Calculated properties

[DFT (r2SCAN)] ZrTaTi2Ge2Si6 in C2: average Ta-site bond length (10 nearest neighbors) = 2.727 angstrom